formula, symmetry, case, method, remark, result
Zn₂Rh₄TiGe, "P4/mmm, #123", "Al-for-Ge substitution (Al_{Ge}), 1-in-4 replacement", MACE-MPA-0 (machine-learned potential), -, energy of substitution -1.25 eV
Zr₄CN₃, "P4/mmm, #123", -, HISS, -, density of states N(E) averaged over approximately E_F ± 0.4 eV 0.234 states/eV per atom
In3Te4, R-3m, "Zn substituting for In (site 1 of 2), 1 in 12", SG4, doubtful, density of states N(E) averaged over approximately E_F ± 0.4 eV 0.271 states/eV per atom
MnScAsO, "P4/nmm, #129", -, PBEsol, -, a-axis length 3.667 angstrom; unit-cell parameter c 8.133 angstrom
In₂RhIr (110) surface, "Fm3̄m, #225", 9.1 Å slab, HISS+SOC, doubtful, density of states N(E) averaged over approximately E_F ± 0.2 eV 0.312 states/eV per atom
ZnSnS₂, "Cm, #8", "sheet, thickness 1 layer", HSE06+D3, -, cleavage energy 0.27 J m-2
Cu₃La, "P6₃/mmc, #194", -, HSE06, -, bulk elastic modulus 67 GPa
Nb8W, I4/mmm, -, PBEsol, -, C33 276.7 GPa; C44 16.63 GPa; ν (Hill average) 0.425; aggregate compressional wave velocity V_P 4.852 km/s; transverse elastic wave velocity in the polycrystal 1.752 km/s; Debye temperature (elastic) 229.2 K
Sr₂Ba₂Se₃Te, "Pmmm, #47", -, LDA, -, bulk elastic modulus 45 GPa
MoNbN, "P3m1, #156", "Sn-for-Nb substitution (Sn_{Nb}), 1-in-9 replacement", PBEsol, -, energy of substitution 2.30 eV
barium chromate(VI), "I4₁/amd, #141", "(110) surface, 5.6 Å slab", PBEsol, -, surface energy per unit area 0.34 J m-2
AlGa₂P₂Sb, "Cm, #8", -, HSE06, -, "calculated direct gap E_g,dir 1.554 eV"
Ga₅Sb₂AsSe₃, "Pmm2, #25", -, LDA, doubtful: it includes the strain energy of another functional's geometry, enthalpy of mixing ΔH_mix from the Pmm2 end members Ga₅As₃Se₃ and Ga₅Sb₃Se₃ 10.20 meV per atom
Nb₄ScLu₃Si₄, "I4mm, #107", -, HSE03, -, density of states N(E) averaged over approximately E_F ± 0.4 eV 0.658 states/eV per atom
WNi4, C2/m, "Au substituting for Ni, 1 in 24", HSE06, -, energy of substitution 0.59 eV
Hf₂S₃, -, "(010) film, ≈11 Å thick, S → O substitution at the outermost S sites", PBEsol, -, ⟨d_NN⟩ 2.303 angstrom; z_max − z_min of the atomic positions 7.718 angstrom; substituent–host nearest-neighbor distance in the film 2.092 angstrom
Ti2NbPt3, Imma, "(001) surface, 17.7 Å film", GAM, -, density of states N(E) averaged over approximately E_F ± 0.2 eV 1.103 states/eV per atom; largest local magnetic moment (spin contribution) 0.000 μB
titanite-type CaGe₂O₅, "C2/c, #15", "Sn-for-Ca substitution (Sn_{Ca}), 1-in-4 replacement", PBEsol, -, energy of substitution 4.93 eV
Hf₄CN₃ (110) surface, "P4/mmm, #123", 11.3 Å slab, HSE12s, -, density of states N(E) averaged over approximately E_F ± 0.2 eV 0.240 states/eV per atom
TaCoCuAl, P4mm, "Ir substituting for Co, 1 in 8", r²SCAN+rVV10, -, density of states N(E) averaged over approximately E_F ± 0.4 eV 0.570 states/eV per atom
Al₃Co₅ZnSi₆, "C2/m, #12", middle dopant–dopant configuration, r2SCAN, -, d_min(Zn–Zn) 3.671 angstrom
Ir₃Ru₃V₂, "P6̄m2, #187", -, TM, -, density of states N(E) averaged over approximately E_F ± 0.4 eV 1.050 states/eV per atom
NaCaYF6, P3, "neutral H interstitial, 27-atom cell", PBEsol, -, max. displacement of host atoms 0.616 angstrom
Mg5Pd, P4/mmm, "(110) surface, 9.1 Å film", r2SCAN, doubtful, density of states N(E) averaged over approximately E_F ± 0.2 eV 0.346 states/eV per atom